Simulation summary

LiAsO3 (Pnna) was studied in r²SCANh, where its magnetization M equals 0.00 μ_B/atom.

Within r²SCAN, RbCrI3 (Pnma) is found to have a magnetization M of 0.80 μ_B/atom.

UIr (I2_13) was studied in r²SCAN, where its magnetization M equals 0.00 μ_B/atom. Experimentally, UIr (P21) has a saturation moment per atom of 0.25 μB (ordered moment).

KCrWF7 (Cm) was studied in r²SCAN+U, where its magnetization M equals 0.00 μ_B/atom.

Within r²SCAN, Cs2Fe2O3Se (Pma2) is found to have a magnetization M of 0.00 μ_B/atom.

USiSe (I4/mmm) was studied in GGA-PBE, where its magnetization M equals 0.00 μ_B/atom.

CoIrBeSi (F-43m) was studied in r²SCAN, where its magnetization M equals 0.00 μ_B/atom.

Within r²SCAN, WO3 (P2_1/c) is found to have a magnetization M of 0.00 μ_B/atom.

Within HSE, antifluorite Rb2O is found to have a magnetization M of 0.00 μ_B/atom.

Within r²SCAN, Ru2CrSb (Fm-3m) is found to have a magnetization M of 0.00 μ_B/atom.

Rb4ZnO3 (Cc) was studied in GGA-PBE, where its magnetization M equals 0.00 μ_B/atom.

RbBaBiF6 (P3) was studied in HSE, where its magnetization M equals 0.00 μ_B/atom.

Within r²SCAN, CsYMgTe3 (Cmcm) is found to have a magnetization M of 0.00 μ_B/atom.

CsMg2Mn2As3 (P4mm) was studied in r²SCAN+rVV10, where its magnetization M equals 0.00 μ_B/atom.

Eu2NbMoN4 (Pmma) was studied in GGA-PBE, where its magnetization M equals 1.63 μ_B/atom.

Within r²SCAN+rVV10, CsAu2As (P4/nmm) is found to have a magnetization M of 0.00 μ_B/atom.

Mn2GeO4 (I-42m) was studied in r²SCAN+U, where its magnetization M equals 0.00 μ_B/atom.

Within GGA-PBE, BaHgTe (P4/nmm) is found to have a magnetization M of 0.00 μ_B/atom.

Li3CuSbO5 (P-1) was studied in r²SCAN, where its magnetization M equals 0.00 μ_B/atom.

UO2(OH)2·H2O (Cc) was studied in r²SCAN+rVV10, where its magnetization M equals 0.00 μ_B/atom.

Within r²SCAN, CsNiBr3 (P6_3/mmc) is found to have a magnetization M of 0.00 μ_B/atom.

LaIr2Si (Cmcm) was studied in r²SCAN, where its magnetization M equals 0.00 μ_B/atom.

K3BiO4 (P2/c) was studied in GGA-PBE, where its magnetization M equals 0.00 μ_B/atom.

Within GGA-PBE, Y4NiGa12 (Im-3m) is found to have a magnetization M of 0.00 μ_B/atom.